Within PBEsol, the (010) face of Cu<sub>2</sub>TlKCl<sub>4</sub> (No. 23) (film thickness 11.0 Å) is found to have a surface energy of 0.2 J m-2.
Al<sub>2</sub>In<sub>3</sub>P<sub>4</sub>Sb (No. 8) was studied in r2SCAN, where its unit-cell edge length a equals 7.192 Å, its length of lattice vector b equals 4.152 Å and its unit cell dimension c equals 17.15 Å.
Within LDA, a neutral O vacancy (4-fold site) in FeBiO4 (Cmmm) (24-atom cell) is found to have a N(E) within ~0.4 eV of E<sub>F</sub> of 0.314 states/eV per atom, a spin polarization ratio near the Fermi energy of 5.04 % and a maximum local spin moment of 3.914 μ_B.
Within r2SCAN, neutral antimony on the indium site in BiIn<sub>2</sub>Ni<sub>6</sub>Sb (No. 187) (30-atom host supercell) is found to have a N(E) within ~0.4 eV of E<sub>F</sub> of 0.555 states/eV per atom.
Substitutional carbon on the oxygen site (3-fold site) in AgPdO<sub>3</sub> (No. 65) (substituted fraction x = 1/18) was studied in HSE06, where its N(E) within ~0.4 eV of E<sub>F</sub> equals 0.212 states/eV per atom.
Within r2SCAN, substitutional selenium on the arsenic site (site 1 of 2) in Al<sub>2</sub>In<sub>2</sub>PAs<sub>3</sub> (No. 38) (substituted fraction x = 1/12) is found to have a calculated largest gap near E<sub>F</sub> of 1.206 eV and a calculated energy separation between the highest filled and lowest empty states of 0.000 eV.
Within HSE06, a neutral vacant gallium site (14-fold site) in Ga<sub>3</sub>Lu<sub>5</sub>O (No. 69) (36-atom cell, chemical potentials of the pure elements) (remark: doubtful: it includes the strain energy of another functional's geometry) is found to have a defect formation energy of 3.8 eV.
Ti<sub>2</sub>HfSiO<sub>8</sub> (No. 35) was studied in DD-r2SCANH, where its calculated largest gap near E<sub>F</sub> equals 3.759 eV and its calculated energy separation between the highest filled and lowest empty states equals 3.759 eV.
Within r2SCAN, substitutional bismuth on the mercury site (site 2 of 3) in Zn<sub>2</sub>Hg<sub>3</sub>Se<sub>5</sub> (No. 8) (substituted fraction x = 1/9) is found to have a mean distance between the dopant and its 4 nearest neighbours of 2.866 Å and a ΔV/V (per-atom volumes) of -2.394 %.
Ga<sub>2</sub>MgSe<sub>2</sub>Te<sub>2</sub> (No. 5) was studied in HSE06, where its formation energy from the elements equals -0.8 eV atom⁻¹.
The (11-20) surface of Zr3N2 (R3m) (8.0 Å film) was studied in r2SCAN, where its N(E) within ~0.2 eV of E<sub>F</sub> equals 0.661 states/eV per atom.
Sn<sub>2</sub>TeSe<sub>6</sub> (No. 12) was studied in PET-OMat-S+D3(BJ) (machine-learned potential) (remark: without LO-TO splitting), where its ω<sub>max</sub>(Γ) equals 240 cm⁻¹.
Neutral gallium on the copper site in Ga<sub>3</sub>CuIr<sub>4</sub> (No. 139) (32-atom cell, chemical potentials of the pure elements) was studied in SevenNet-l3i5 (machine-learned potential), where its defect formation energy equals -0.6 eV.
Substitutional tin on the titanium site in Au<sub>2</sub>Ti (No. 139) (11.1% Sn substitution) was studied in r2SCAN+D3(BJ)-ATM, where its N(E) within ~0.4 eV of E<sub>F</sub> equals 0.522 states/eV per atom, its spin polarization ratio near the Fermi energy equals 38.55 %, its total spin magnetic moment of the cell equals 4.53 μ_B and its maximum local spin moment equals 0.550 μ_B.
Within revTPSS, substitutional tellurium on the indium site in InAs (substituted fraction x = 1/16) (remark: doubtful: it includes the strain energy of another functional's geometry) is found to have a substitution energy of 2.4 eV.
BiAu (No. 194) was studied in r2SCAN, where its unit-cell edge length a equals 4.607 Å, its unit cell dimension c equals 5.580 Å, its density ρ equals 13.15 g/cm³, its nearest-neighbor distance averaged over all atoms equals 2.897 Å and its shortest interatomic contact equals 2.790 Å.
Within HSE06, substitutional arsenic on the tellurium site (site 1 of 3) in a sheet of W<sub>2</sub>SeTe<sub>3</sub> (substituted fraction x = 1/18) is found to have a calculated largest gap near E<sub>F</sub> of 1.374 eV and a calculated energy separation between the highest filled and lowest empty states of 0.000 eV.
Within r2SCAN, MnNaRb<sub>2</sub>F<sub>6</sub> (No. 139) is found to have a formation energy from the elements of -3.0 eV atom⁻¹.
Within N12, a neutral vacant rubidium site (6-fold site) in Ru<sub>2</sub>NaRb<sub>3</sub>O<sub>8</sub> (No. 164) (42-atom cell, chemical potentials of the pure elements) (remark: doubtful: it includes the strain energy of another functional's geometry) is found to have a defect formation energy of 2.9 eV.
Within HISS, a two-dimensional crystal of SnGeO<sub>3</sub> (No. 148) (thickness 1 layer) is found to have an E<sub>vac</sub> − E<sub>VBM</sub> of 6.6 eV.
Within r2SCAN+D3(BJ), a sheet of TaW2S6 (Cm) (1 layer) is found to have a nearest-neighbor distance averaged over all atoms of 2.413 Å, a z<sub>max</sub> − z<sub>min</sub> of the atomic positions of 3.119 Å, a unit-cell edge length a of 3.236 Å and a length of lattice vector b of 16.83 Å.
Ni<sub>2</sub>Mn (No. 141) was studied in PET-OMat-S (machine-learned potential), where its formation energy from the elements equals -0.1 eV atom⁻¹.
Within PBEsol, substitutional antimony on the titanium site in TiAg<sub>2</sub>Li<sub>2</sub>S<sub>4</sub> (No. 121) (substituted fraction x = 1/4) is found to have a total spin magnetic moment of the cell of 1 μ_B and a maximum local spin moment of 0.149 μ_B.
Within PBEsol, substitutional gallium on the aluminum site (6-fold site) in Al<sub>7</sub>Ti<sub>6</sub> (No. 166) (substituted fraction x = 1/28) is found to have a substitution energy of -0.1 eV.
LaCsTe<sub>2</sub> (No. 166) was studied in HSE06, where its calculated largest gap near E<sub>F</sub> equals 2.385 eV and its calculated energy separation between the highest filled and lowest empty states equals 2.385 eV.
Within HSE06, substitutional rhenium on the molybdenum site (site 1 of 3) in Mo<sub>3</sub>WS<sub>6</sub>Te<sub>2</sub> (No. 6) (substituted fraction x = 1/6) is found to have a calculated largest gap near E<sub>F</sub> of 0.577 eV and a calculated energy separation between the highest filled and lowest empty states of 0.000 eV.
Within AM05, Np<sub>4</sub>AsP<sub>3</sub> (No. 229) is found to have a N(E) within ~0.4 eV of E<sub>F</sub> of 2.401 states/eV per atom, a spin polarization ratio near the Fermi energy of 85.47 % and a maximum local spin moment of 3.645 μ_B.
Within r2SCAN, ZnAuGe (No. 216) is found to have a unit-cell edge length a of 6.076 Å, a density ρ of 9.919 g/cm³, a nearest-neighbor distance averaged over all atoms of 2.631 Å and a shortest interatomic contact of 2.631 Å.
Sn<sub>2</sub>AsTe (No. 160) was studied in PBEsol, where its average volume per atom equals 27 Å³/atom.
Within r2SCAN+D3(BJ), Sr<sub>2</sub>B<sub>2</sub>S<sub>5</sub> (No. 1) is found to have a calculated largest gap near E<sub>F</sub> of 3.059 eV and a calculated energy separation between the highest filled and lowest empty states of 3.059 eV.
Within PBEsol, substitutional rhodium on the scandium site in Sc<sub>4</sub>C<sub>3</sub> (No. 220) (substituted fraction x = 1/16) is found to have a substitution energy of 2.0 eV.
Ag<sub>2</sub>Au<sub>9</sub>Sr<sub>3</sub> (No. 12) was studied in r2SCAN, where its N(E) within ~0.4 eV of E<sub>F</sub> equals 0.263 states/eV per atom.